Fe2Ni2Ir in C2/m, no. 12; r2SCAN meta-GGA; average interband ε₂ between 800 and 2500 nm 49
YbPtSn in P-62m; r2SCAN meta-GGA; elastic constant C11 155 GPa; elastic constant C12 70.3 GPa; elastic constant C13 93.0 GPa; elastic constant C33 103 GPa; elastic constant C44 49.6 GPa
LaAsOSe2 in P4/nmm; r²SCAN+rVV10; in-plane (ab) hole effective mass 0.063 m0; c-axis hole mass mh,c 14 m0
ZrPt5As in P4/mmm, no. 123; r2SCAN meta-GGA; bulk modulus K 203 GPa
Pr3NbO4Cl6 in P63/m, no. 176; r2SCAN meta-GGA (remark: 4f levels left out); dE_g/dP 20.9 meV/GPa; theoretical bandgap volume deformation potential αV -1.26 eV; theoretical hydrostatic deformation potential of the lowest direct gap (dE/d ln V) -1.32 eV; bulk modulus of elasticity 60.5 GPa
Mg3Hf2NbN6 in C2/m, no. 12; r2SCAN meta-GGA; ΔHf -1.50 eV/atom
RuRhGaGe in F-43m; r2SCAN meta-GGA; average Ru Bader charge -0.46 e; average Rh Bader charge -0.57 e; average Ga Bader charge 0.63 e; average Ge Bader charge 0.40 e
Cs3CuBr5 in Ibam; r²SCAN+rVV10 shifted to the HSE06 gap; theoretical absorption onset energy minus bandgap 0.08 eV; direct absorption edge (α = 10 μm⁻¹) 2.80 eV; α_dir(589 nm) 6.0 per μm; photovoltaic efficiency limit of a 0.5 μm film from direct optical transitions 24.4 %